Computed values

BaHf3N4 [P6_3/mmc], carbon at the nitrogen position (3-fold site), substituted fraction x = 1/24 by r2SCAN (remark: doubtful) => energy of substitution 2.32 eV
AuInTe2 [Pbcn], neutral antisite tellurium on the gold sublattice, 32-atom supercell by HSE06+D3(BJ) => theoretical energy separation between the highest filled and lowest empty states 0.000 eV
K3NaZn2Sn2 [Pm], neutral vacancy on the sodium sublattice, 32-atom supercell by B3LYP => largest atomic spin magnetic moment 0.075 μB
Sc2Zr2Ag [I4/mmm], (110) surface, 6.7 Å film by PBEsol => mean density of states in a window of roughly ±0.2 eV centred on EF 1.275 states/eV per atom
Mg2Cd2S3Te [P3m1] by PET-OMat-S (machine-learned potential) (remark: without LO-TO splitting) => highest Γ-point phonon frequency 337 1/cm
AgBO2 [C2/c], (001) surface plane, film thickness 9.5 Å by MACE-MPA-0 (machine-learned potential) => E_surf 0.49 J m-2
Mg8Ru4AlIn3 [Imm2] by r2SCAN => mean density of states in a window of roughly ±0.4 eV centred on EF 0.520 states/eV per atom, mixing enthalpy with respect to P63/mmc Mg2RuIn and P63/mmc Mg2RuAl 6.948 meV/atom
Cd4Zn3SeTe6 [R3m], neutral Te vacancy (site 4 of 6), 42-atom cell by HSE06 => theoretical maximum gap around the Fermi energy 1.259 eV, theoretical energy separation between the highest filled and lowest empty states 1.259 eV
TaCrAlC [P-6m2], neutral aluminum interstitial, 32-atom supercell by r2SCAN (remark: doubtful) => total magnetization of the cell 13.64 μB
TlSbP2S6 [P2_1], selenium at the sulfur position (site 4 of 6), substituted fraction x = 1/24 by r2SCAN => a-axis lattice constant 6.673 Å, unit-cell parameter b 7.915 Å, length of lattice vector c 9.711 Å, avg. dopant–NN distance 2.124 Å, per-atom volume change ΔV/V0 0.480 %
Hf4ZrS5Se5 [Cm], two-dimensional (2D) nanosheet, layer count 2 by rVV10 => ionization energy 5.89 eV
high-pressure clinoenstatite (MgSiO3) [C2/c] by HISS => theoretical maximum gap around the Fermi energy 7.964 eV, theoretical energy separation between the highest filled and lowest empty states 7.964 eV [lab value: MgSiO3 (enstatite, Pbca): band gap = 8.8 eV (300 K, normal-incidence specular reflectance)]